DFT (r2SCAN) predicts that Y$_{2}$IrAu (P4/mmm, #123) has a real dielectric function ε$_{1}$(633 nm) of -3.3 and an imaginary part of the dielectric function at 633 nm of 7.5. DFT (r2SCAN) predicts that CoNi2Pt (Cm) has a partial DOS of Co 3d states at E$_{F}$ per eV and Co atom of 1.11, a partial DOS of Ni 3d states at E$_{F}$ per eV and Ni atom of 1.01 and a partial DOS of Pt 5d states at E$_{F}$ per eV and Pt atom of 0.46. r²SCAN+U+rVV10 shifted to the HSE06 gap predicts that KCoRuCl$_{6}$ (C2, #5) has a refractive index in the long-wavelength limit of 1.86, a high-frequency relative permittivity of 3.45, a refractive index at 589 nm of 1.96, a long-wavelength refractive-index anisotropy of 0.090, a Δn at 589 nm of 0.154 and a direct optical absorption onset E$_{onset}$ at 1 μm⁻¹ of 2.22 eV. r²SCAN+rVV10 gives TlUO$_{3}$Cl (P2$_{1}$/m, #11) an E(VB) − E(VB−1) of 0.32 eV. r²SCAN shifted to the HSE06 gap gives Mg$_{2}$InVO$_{6}$ (R3, #146) a direct optical absorption onset E$_{onset}$ at 1 μm⁻¹ of 3.35 eV, a computed optical absorption onset relative to E$_{g}$ of 0.06 eV, a direct optical absorption onset E$_{onset}$ at 10 μm⁻¹ of 3.64 eV, a linear absorption coefficient (direct transitions, 589 nm) of 0.00 per μm and an ideal PCE at 0.5 μm absorber thickness (direct transitions only) of 1.9 %. r²SCAN+rVV10 gives Y$_{7}$Te$_{2}$ (Pnma, #62) a net spin moment with SOC of 0.39 μB per formula unit. r²SCAN shifted to the HSE06 gap gives SrSn3O4 (P-62c) a refractive index at 589 nm (E ⊥ c) of 2.55 and an index of refraction for c-polarized light (589 nm) of 2.67. DFT (r2SCAN) gives Mn2Ru4GaGe (R-3m) a normalized volume derivative of the magnetic moment, (V/M)(dM/dV) of 1.03 and a bulk modulus (K) of 231 GPa. r²SCAN+rVV10 shifted to the HSE06 gap predicts that K$_{2}$CaSn$_{2}$S$_{4}$ (C2/m, #12) has a refractive index in the long-wavelength limit of 2.45, a high-frequency relative permittivity of 6.01, a refractive index at 589 nm of 2.87, a long-wavelength refractive-index anisotropy of 0.456, a Δn at 589 nm of 1.136 and a direct optical absorption onset E$_{onset}$ at 1 μm⁻¹ of 1.68 eV. DFT (r2SCAN) predicts that Hf2Zr3Si4 (P21/c) has an average net Bader charge per Hf atom of 1.40 e, an average net Bader charge per Zr atom of 1.25 e and an average net Bader charge per Si atom of -1.64 e. DFT (r2SCAN) gives Ca$_{5}$Ag$_{2}$Ga (I4/mcm, #140) a partial DOS of Ca 3d states at E$_{F}$ per eV and Ca atom of 0.49, a partial DOS of Ag 4d states at E$_{F}$ per eV and Ag atom of 0.028, a partial DOS of Ga 4s states at E$_{F}$ per eV and Ga atom of 0.025 and a partial DOS of Ga 4p states at E$_{F}$ per eV and Ga atom of 0.81. r²SCAN+rVV10 gives Ca$_{2}$LaScSe$_{4}$ (P2/m, #10) a worst-axis ρ$_{0λ}$ of 28.0 ×10⁻¹⁶ Ω m². DFT (r2SCAN) predicts that RaVN2 (Cmce) has a m$_{h}$* along c of 1.6 m_e, an a-axis hole effective mass of 1.6 m_e and a hole effective mass along b of 1.9 m_e. r²SCAN+rVV10 gives Tl$_{2}$SeS$_{4}$ (C2/m, #12) a mean Bader basin volume V$_{Bader}$ of Tl of 28.6 Å³, a mean Bader basin volume V$_{Bader}$ of Se of 22.7 Å³ and a mean Bader basin volume V$_{Bader}$ of S of 23.5 Å³. r²SCAN+U gives Cu2CoO4 (Fd-3m) a N(E$_{F}$) of 0.027 per eV per atom. DFT (r2SCAN) gives Ti$_{2}$SbP (P6$_{3}$/mmc, #194) a L* (CIELAB colour) of 72, an a* (CIELAB colour) of 4, a CIELAB yellow-blue coordinate b* of -6 and a C* (CIELAB color) of 7. DFT (r2SCAN) gives HfZr$_{2}$As$_{2}$ (P4/mbm, #127) an unscreened plasma energy of the conduction electrons of 2.61 eV, a lowest-energy plasmon of 19.05 eV, a solar absorptance α$_{s}$ (opaque) of 46 %, a T$_{vis}$ of a 10 nm film of 28 %, a spectral width of the indefinite-permittivity range of 0.00 eV and a ⟨ε$_{2}$^inter⟩ (800–2500 nm) of 41. DFT (r2SCAN) gives LaY$_{4}$Cu$_{5}$ (P4/mmm, #123) a real dielectric function ε$_{1}$(633 nm) of -3.4 and an imaginary part of the dielectric function at 633 nm of 7.4. DFT (r2SCAN) gives TiNiRhIn (I-4m2, #119) a λ at the reflectance dip of 480 nm and a R at the reflectance dip of 49 %. DFT (r2SCAN) gives Hf$_{4}$Bi$_{2}$SbP (P-3m1, #164) a magnitude of C$_{Q}$(Sb) of 34.9 MHz, a highest Sb NQR frequency of 10.5 MHz, a V$_{zz}$(P) of -0.19 ×10²¹ V/m² and an asymmetry parameter of the electric field gradient at P of 0.00. r²SCAN shifted to the HSE06 gap predicts that MgGa2GeN4 (I-42m) has a refractive index in the long-wavelength limit of 2.18, a high-frequency relative permittivity of 4.75, a refractive index at 589 nm of 2.24, a long-wavelength refractive-index anisotropy of 0.016, a Δn at 589 nm of 0.020 and an Abbe coefficient of 24. r²SCAN+rVV10 gives LiInCl$_{2}$ (Ima2, #46) a d$_{NN}$(Li–Cl) of 2.30 angstrom and a d$_{NN}$(In–Cl) of 2.81 angstrom. r²SCAN+rVV10 shifted to the HSE06 gap predicts that GaCrTe$_{3}$ (Pnma, #62) has a refractive index n along [100] at λ = 589 nm of 3.82, a refractive index along the b axis at 589 nm of 3.62 and an index of refraction for c-polarized light (589 nm) of 3.71. DFT (r2SCAN) predicts that Hf$_{2}$Fe$_{3}$Si$_{4}$ (Cmce, #64) (remark: metallic, and in good metals electrons carry most of the heat) has a B/G of 1.89, a P-wave velocity V$_{P}$ of 5.94 km s⁻¹, a transverse sound velocity of 3.31 km s⁻¹, a mean sound velocity v$_{m}$ of 3.68 km s⁻¹, a Debye temperature of 461 K and a theoretical minimum κ$_{L}$ of 1.2 W/(m·K).